First-principles data

DFT (r2SCAN) gives Ir2RhCu [Pmm2] (same cell size and shape as Ir2RhPt) a total EPC strength λ of 0.401 and an electronic MFP λe (T = 300 K) of 4.802 nm.
DFT (r2SCAN) predicts that CaYIr4 [F-43m] (remark: doubtful) has a total EPC strength λ of 1.805 and an electronic MFP λe (T = 300 K) of 1.340 nm.
DFT (r2SCAN) predicts that VMoIrRh [Pmmm] has a total EPC strength λ of 0.710 and an electronic MFP λe (T = 300 K) of 5.452 nm.
DFT (PBEsol) predicts that TaNbN2 [Pmc21] (remark: doubtful) has a total EPC strength λ of 0.614 and an electronic MFP λe (T = 300 K) of 3.238 nm.
DFT (r2SCAN) gives MgZr3C [Pm-3m] a total EPC strength λ of 0.353 and an electronic MFP λe (T = 300 K) of 5.077 nm.
DFT (r2SCAN) predicts that Ca2In3Sn [Cm] has a total EPC strength λ of 0.561 and an electronic MFP λe (T = 300 K) of 5.233 nm.
DFT (PBEsol) predicts that Y2Pd2Ge [Immm] (same cell size and shape as La2Pd2Ge) has a total EPC strength λ of 0.786 and an electronic MFP λe (T = 300 K) of 2.671 nm.
DFT (PBEsol) predicts that Ni6Cu2C [Fm-3m] (on the lattice of Ni6Zn2C) has a total EPC strength λ of 0.049 and an electronic MFP λe (T = 300 K) of 27.20 nm.
DFT (r2SCAN) predicts that LaPtNi [Imma] has a total EPC strength λ of 0.240 and an electronic MFP λe (T = 300 K) of 7.147 nm.
DFT (r2SCAN) gives NbPdCu4 [F-43m] a total EPC strength λ of 0.635 and an electronic MFP λe (T = 300 K) of 2.311 nm.
DFT (r2SCAN) gives Sr2IrZn [Amm2] a total EPC strength λ of 0.212 and an electronic MFP λe (T = 300 K) of 10.71 nm.
DFT (r2SCAN) predicts that Ir2AuZn4 [Cmmm] has a total EPC strength λ of 0.172 and an electronic MFP λe (T = 300 K) of 21.95 nm.
DFT (PBEsol) gives IrAl3 [P2/c] a total EPC strength λ of 0.369 and an electronic MFP λe (T = 300 K) of 8.540 nm.
DFT (r2SCAN) gives Zn3ScS4 [Cmmm] a total EPC strength λ of 0.330 and an electronic MFP λe (T = 300 K) of 7.574 nm.
DFT (r2SCAN) gives TiMo3 [Cmcm] (same cell size and shape as TiV3) a total EPC strength λ of 0.332 and an electronic MFP λe (T = 300 K) of 11.91 nm.
DFT (r2SCAN) gives NbWRuC3 [Amm2] a total EPC strength λ of 0.484 and an electronic MFP λe (T = 300 K) of 4.694 nm.
DFT (r2SCAN) predicts that VWMo2Si8 [Pmmm] has a total EPC strength λ of 0.237 and an electronic MFP λe (T = 300 K) of 8.812 nm.
DFT (r2SCAN) predicts that CoNiGeSi [Pmc21] (same cell size and shape as PdNiGeSi) has a total EPC strength λ of 0.376 and an electronic MFP λe (T = 300 K) of 4.620 nm.
DFT (r2SCAN) gives SrPd2Al [Pmmn] a total EPC strength λ of 0.213 and an electronic MFP λe (T = 300 K) of 16.35 nm.
DFT (r2SCAN) gives NbRuIrCo [Pmmm] a total EPC strength λ of 0.372 and an electronic MFP λe (T = 300 K) of 8.213 nm.
DFT (PBEsol) gives Cu3Al [Pmm2] a total EPC strength λ of 0.224 and an electronic MFP λe (T = 300 K) of 19.86 nm.
DFT (r2SCAN) predicts that PtAlO4 [Cmmm] has a total EPC strength λ of 0.122 and an electronic MFP λe (T = 300 K) of 15.66 nm.
DFT (PBEsol) predicts that Ba3La [Pm-3m] has a total EPC strength λ of 0.552 and an electronic MFP λe (T = 300 K) of 3.366 nm.
DFT (PBEsol) gives ruthenium oxide [Pa-3] a total EPC strength λ of 0.253 and an electronic MFP λe (T = 300 K) of 8.181 nm.